Crystal  Symmetry  experiment  Theory  Result
Ni2InGaO5  #1  -  r2SCAN+U  D_calc 6.45 g/cm^3
CaSiO3  #11  CaSiO3 (phase not stated): density 2.915 g/cm³ (293 K)  DFT-r2SCAN  D_calc 3.10 g/cm^3; decomposition energy (negative if stable) 114 meV per atom; cohesive energy 6.22 eV per atom
Mo4C  #14  -  DFT-r2SCAN  D_calc 9.49 g/cm^3; decomposition energy (negative if stable) 138 meV per atom; cohesive energy 5.97 eV per atom; density of states at the Fermi level 0.68 per eV per atom
LiNO3  #212  LiNO3 (R-3c): density 2.38 g/cm³ (298 K)  DFT-r2SCAN  D_calc 1.37 g/cm^3; decomposition energy (negative if stable) 42 meV per atom; cohesive energy 3.96 eV per atom
TiVN2  #227  -  DFT-r2SCAN  D_calc 5.67 g/cm^3; decomposition energy (negative if stable) 36 meV per atom; cohesive energy 6.35 eV per atom; density of states at the Fermi level 0.27 per eV per atom
ZrO2  #11  ZrO2 (phase not stated): density 6.1 g/cm³ (ceramic, approximate value), cohesive energy 7.573 eV per atom (heats of formation)  r2SCAN+rVV10  D_calc 5.83 g/cm^3; cohesive energy 7.67 eV per atom
Ti7Mn8Ga  #221  -  DFT-PBEsol  D_calc 6.85 g/cm^3; decomposition energy (negative if stable) 77 meV per atom; density of states at the Fermi level 0.88 per eV per atom
TiTa3O6  #182  -  r2SCAN+U  D_calc 9.87 g/cm^3
AgAsSe3  #4  -  r2SCAN+rVV10  D_calc 5.13 g/cm^3; decomposition energy (negative if stable) 47 meV per atom; cohesive energy 2.94 eV per atom
CaFe2N3  Cmc21  -  DFT-r2SCAN  D_calc 4.30 g/cm^3; decomposition energy (negative if stable) 50 meV per atom; cohesive energy 4.74 eV per atom; density of states at the Fermi level 0.34 per eV per atom
GeS2  I-42d  GeS2 (phase not stated): cohesive energy 3.63 eV per atom (heats of formation); GeS2 (β (low-temperature form)): density 2.99 g/cm³  DFT-r2SCAN  D_calc 3.13 g/cm^3; decomposition energy (negative if stable) 7 meV per atom; cohesive energy 3.66 eV per atom
Cr2ZnGe  #11  -  DFT-r2SCAN  D_calc 6.73 g/cm^3; decomposition energy (negative if stable) 87 meV per atom; cohesive energy 3.04 eV per atom; density of states at the Fermi level 0.44 per eV per atom
Zn2MoSiN4  #194  -  DFT-r2SCAN  D_calc 6.55 g/cm^3; decomposition energy (negative if stable) 280 meV per atom; cohesive energy 4.47 eV per atom
Mo2CrB2  #127  -  DFT-PBEsol  D_calc 8.52 g/cm^3; density of states at the Fermi level 0.62 per eV per atom
CuGa2RhS5  #11  -  r2SCAN+rVV10  D_calc 4.56 g/cm^3; decomposition energy (negative if stable) 10 meV per atom; cohesive energy 4.20 eV per atom
NiSi2O6  #136  -  DFT-r2SCAN  D_calc 4.82 g/cm^3; decomposition energy (negative if stable) 134 meV per atom; cohesive energy 5.63 eV per atom